DFT results

AgPdAs₂O₇ (C2) was studied in r2SCAN, where its elastic constant (C44) equals 18.9 GPa, its elastic constant (C55) equals 66.2 GPa, its elastic constant (C66) equals 12.9 GPa, its elastic constant (C15) equals -16.1 GPa, its elastic constant (C25) equals 28.7 GPa and its elastic constant (C35) equals 10.4 GPa.
IrPd₂Pt₃ (C2/m) was studied in r2SCAN, where its states at Fermi level with spin-orbit coupling equals 1.45 per eV per atom.
ScZr2NiAg2Al3 (Amm2) was studied in r2SCAN, where its field gradient Vzz (Ag) equals 5.18 ×10²¹ V/m² and its field gradient's asymmetry (Ag) equals 0.58.
Within r²SCAN+U, Lu₂Fe₂O₇ (Fd3̄m) is found to have a reflectance (450 nm) of 21 %, a reflectance (550 nm) of 15 %, a reflectance (633 nm) of 15 % and a reflectance (650 nm) of 16 %.